We ran GLLB-SC on Hf<sub>3</sub>ZrS<sub>8</sub> (hafnium zirconium sulfide) (R-3m) and found that its directional harmonic mean hole mass ⟨1/m<sub>h</sub>*⟩⁻¹ is 0.434 m_e.

When zinc-blende MgTe (P = 1.5 GPa) is calculated with GLLB-SC, the directional harmonic mean hole mass ⟨1/m<sub>h</sub>*⟩⁻¹ is 0.495 m_e.

We ran r²SCAN+D3(BJ) on C10H18 (P21/c) (at 2 GPa) and found that its directional harmonic mean hole mass ⟨1/m<sub>h</sub>*⟩⁻¹ is 1.860 m_e.

When RbTaI<sub>6</sub> (rubidium tantalum iodide) (R-3m) is calculated with PBEsol (remark: doubtful: it relaxed to a cell whose proportions differ from the given one's by over 8%), the directional harmonic mean hole mass ⟨1/m<sub>h</sub>*⟩⁻¹ is 0.885 m_e, the elastic constant C<sub>11</sub> is 9.40 GPa, the elastic constant C<sub>12</sub> is 9.27 GPa, the elastic constant C<sub>13</sub> is 8.40 GPa and the elastic constant C<sub>33</sub> is 27.83 GPa.

We ran LDA on CI<sub>3</sub>F (Pnma) (P = 4.5 GPa) (remark: doubtful) and found that its directional harmonic mean hole mass ⟨1/m<sub>h</sub>*⟩⁻¹ is 0.860 m_e.

We ran PBEsol on cubic BaZrO3 (Pm-3m) (remark: doubtful) and found that its directional harmonic mean hole mass ⟨1/m<sub>h</sub>*⟩⁻¹ is 1.216 m_e.

We ran LAK on Cd<sub>4</sub>SnSiO<sub>8</sub> (P2/m) (P = 3 GPa) and found that its directional harmonic mean hole mass ⟨1/m<sub>h</sub>*⟩⁻¹ is 5.764 m_e.

We ran r²SCAN on MgNb<sub>2</sub>O<sub>6</sub> (magnesium niobium oxide) (P-31m) (remark: doubtful) and found that its directional harmonic mean hole mass ⟨1/m<sub>h</sub>*⟩⁻¹ is 1.403 m_e.

When GeH<sub>2</sub>Br<sub>2</sub> (C2/m) (using the GeH<sub>2</sub>Cl<sub>2</sub> cell parameters) is calculated with rVV10 (remark: doubtful), the directional harmonic mean hole mass ⟨1/m<sub>h</sub>*⟩⁻¹ is 1.662 m_e.

We ran LDA on C<sub>7</sub>H<sub>5</sub>IO<sub>2</sub> (P2<sub>1</sub>) and found that its directional harmonic mean hole mass ⟨1/m<sub>h</sub>*⟩⁻¹ is 2.130 m_e.

We ran r²SCAN+D3(BJ) on Sn<sub>2</sub>Pt<sub>2</sub>S<sub>6</sub>TeSe (P1) and found that its directional harmonic mean hole mass ⟨1/m<sub>h</sub>*⟩⁻¹ is 0.502 m_e.

When Ge<sub>2</sub>ZnO<sub>3</sub> (P2<sub>1</sub>/m) (using the Sn<sub>2</sub>ZnO<sub>3</sub> cell parameters) is calculated with LDA, the directional harmonic mean hole mass ⟨1/m<sub>h</sub>*⟩⁻¹ is 2.198 m_e.